Simulation summary

Au (111)/rock salt-type LiF (001) stack; r2SCAN+rVV10 with HSE06 band edges; electron injection barrier: 7.14 eV
BeTe (001)–Ti interface; r2SCAN with HSE06 band edges (remark: this method failed a lab check: a barrier's change between two contacts on one III–V crystal; this method failed a lab check: a barrier's change between two nitrides or other such compounds on Si or Ge); electron injection barrier: 1.61 eV; hole injection barrier: 0.797 eV
NiGe (101)/Sr2PdO3 (001) contact; r2SCAN+rVV10 with HSE06 band edges (remark: this method failed a lab check: a barrier's change between two metals on one substrate); electron injection barrier: 0.407 eV; hole injection barrier: 1.62 eV
amorphous Al0.9La0.1O1.5 on GaN; r2SCAN with hybrid band edges (remark: a learned potential made the glass; this method failed a lab check: barrier for electrons); conduction band offset (CBO, Al0.9La0.1O1.5 relative to GaN): 2.56 eV
Bi (01-12) deposited on Si2CN4 (100); r2SCAN+rVV10 (remark: this method failed a lab check: work of separation); separation work: 0.555 J/m2
NiAl (110) deposited on Cu2HgSiS4 (010); r2SCAN+rVV10; minimum atom–atom distance between film and substrate: 2.26 angstrom; interface dipole potential: 0.131 eV
Cu (100) deposited on ScS (100); r2SCAN+rVV10; separation work: 1.63 J/m2; minimum atom–atom distance between film and substrate: 2.40 angstrom; contact potential difference Φ(Cu) − Φ(ScS): 1.86 eV
2D heterostructure ScOBr/PbBi2Te4; HSE06 with r2SCAN's spin-orbit shift; calculated E_g(ScOBr): 4.83 eV